DFT results

| Formula | Symmetry | System | Method | Remark | D(E) averaged from about 0.4 eV below to about 0.4 eV above EF [states/eV per atom] |
|---|---|---|---|---|---|
| Pd7Sn | Fm-3m | - | DFT-LDA | - | 1.152 |
| Y8Pt3PSe4 | R-3m | Pb incorporated on the Pt sublattice, 1 of 6 replaced | DFT (PBEsol) | - | 0.581 |
| NbMo2CrC2 | P3m1 | Ti incorporated on the Nb sublattice, 1 of 4 replaced | HSE06 hybrid DFT | doubtful: the average over energy may be far from the value at the Fermi level itself, and can even change the other way | 0.383 |
| YbAgIn2 | Cmcm | - | AM05 | - | 0.353 |